First-principles data

| Crystal | Case | Method | Remark | Result |
|---|---|---|---|---|
| the reaction Ti(CH3CH(CH3)O)3(NH2)* → Ti(CH3CH(CH3)O)3* + NH2* on N/Ti-terminated TiN(100) | - | harmonic transition-state theory on rev-vdW-DF2 | this method missed its lab check on barriers | log10 of the rate constant of the forward reaction in s⁻¹ at 200 °C -3.5; log10 of the rate constant of the forward reaction in s⁻¹ at 300 °C -0.4; log10 of the rate constant of the forward reaction in s⁻¹ at 400 °C 1.8; log10 of the reverse rate constant in s⁻¹ at 300 °C, per site at unit coverages 10.4 |
| surface step Ir(CH₃NC(CH₃)NCH₂)(CO)₂* → Ir(CO)₂* + CH₃NC(CH₃)NCH₂* on the Ir(111) surface | - | harmonic transition-state theory on r2SCAN+rVV10//rev-vdW-DF2 | the same calculation in rev-vdW-DF2 missed its lab check on barriers | log10 of the rate constant of the forward reaction in s⁻¹ at 200 °C 9.2; log10 of the rate constant of the forward reaction in s⁻¹ at 300 °C 9.7; log10 of the rate constant of the forward reaction in s⁻¹ at 400 °C 10.1; log10 of the reverse rate constant in s⁻¹ at 300 °C, per site at unit coverages 7.3 |
| elementary step Al(CH₃)₃* + * → Al(CH₃)₂* + CH₃* on Rh(111) | - | harmonic transition-state theory on RPBE//rev-vdW-DF2 | - | log10 of the rate constant of the forward reaction in s⁻¹ at 200 °C 12.1; log10 of the rate constant of the forward reaction in s⁻¹ at 300 °C 12.1; log10 of the rate constant of the forward reaction in s⁻¹ at 400 °C 12.1; log10 of the reverse rate constant in s⁻¹ at 300 °C, per site at unit coverages 10.2; log10 of the reactive sticking probability at 300 °C 0.0 |
| CCCCC* → CCCC* + C* on Mo(321) | - | harmonic transition-state theory on optB88-vdW//rev-vdW-DF2 | the same calculation in rev-vdW-DF2 missed its lab check on barriers | log10 of the rate constant of the forward reaction in s⁻¹ at 200 °C 5.8; log10 of the rate constant of the forward reaction in s⁻¹ at 300 °C 7.1; log10 of the rate constant of the forward reaction in s⁻¹ at 400 °C 8.1; log10 of the reverse rate constant in s⁻¹ at 300 °C, per site at unit coverages 6.4 |
| reaction Ru(C6H6)(chd)* → Ru(chd)* + C6H6* on Ru(0001) precovered with 5.0 O per nm² | 1.59 nm² cell, chd: 1,3-cyclohexadiene | harmonic transition-state theory on r2SCAN+rVV10//rev-vdW-DF2 | the same calculation in rev-vdW-DF2 missed its lab check on clean surfaces' barriers; DFT didn't follow the whole path; the saddle is mainly another motion than the bond's breaking; may be too fast, as any rise to the separated fragments isn't counted | log10 of the rate constant of the forward reaction in s⁻¹ at 200 °C 0.0; log10 of the rate constant of the forward reaction in s⁻¹ at 300 °C 2.1; log10 of the rate constant of the forward reaction in s⁻¹ at 400 °C 3.6 |
| reaction Ti(C2H5)CpCl2* → Ti(C2H4)CpCl2* + H* on Al-terminated γ-TiAl(110) | - | harmonic transition-state theory on RPBE//rev-vdW-DF2 | may include the slab's own magnetism; the barrier may be too low, as DFT didn't follow the whole path; the barrier may be far too high, as the path may not begin at the reactant's lowest pose | log10 of the rate constant of the forward reaction in s⁻¹ at 200 °C 3.3; log10 of the rate constant of the forward reaction in s⁻¹ at 300 °C 4.9; log10 of the rate constant of the forward reaction in s⁻¹ at 400 °C 6.0; log10 of the reverse rate constant in s⁻¹ at 300 °C, per site at unit coverages 6.8 |
| RuCl₄* + H* -> RuCl₃* + HCl* step on the Ru/Si-terminated CsCl-type RuSi(110) slab | - | harmonic transition-state theory on optB88-vdW//rev-vdW-DF2 | the same calculation in rev-vdW-DF2 missed its lab check on barriers; only an estimate, as no saddle converged | base-10 logarithm of the per-site forward rate constant in s⁻¹ at 200 °C and unit coverages 2.7; base-10 logarithm of the per-site forward rate constant in s⁻¹ at 300 °C and unit coverages 4.6; base-10 logarithm of the per-site forward rate constant in s⁻¹ at 400 °C and unit coverages 6.0; log10 of the reverse rate constant in s⁻¹ at 300 °C, per site at unit coverages 10.1 |
| CNH(a) → CN(a) + H(a) on NiSi(111)-Ni/Si | - | harmonic transition-state theory on optB88-vdW//rev-vdW-DF2 | the same calculation in rev-vdW-DF2 missed its lab check on barriers | log10 of the rate constant of the forward reaction in s⁻¹ at 200 °C 2.3; log10 of the rate constant of the forward reaction in s⁻¹ at 300 °C 4.2; log10 of the rate constant of the forward reaction in s⁻¹ at 400 °C 5.5; log10 of the reverse rate constant in s⁻¹ at 300 °C, per site at unit coverages -0.1 |